A Ga atom (neighbours O at 1.83, 1.84 and 1.88 Å; H at 1.65 Å; nearest metal In at 3.02 Å; 1.65 Å from the defect) at an O vacancy holding one H (charge +1; as H on metal; the missing O was bonded to 2 In, 1 Ga and 1 Zn; nearest metals Ga at 1.8 Å, In at 2.2 Å, In at 2.6 Å, Zn at 3.6 Å and Zn at 3.7 Å) in amorphous InGaZnO4 of low density (5.53 g/cm³) was studied in LAK on r²SCAN geometries (remark: such values missed their lab check; a learned potential made the glass; includes a lasting rearrangement of the glass), where its C_Q(⁷¹Ga) equals 12.9 MHz and its asymmetry parameter η of the electric field gradient tensor equals 0.77.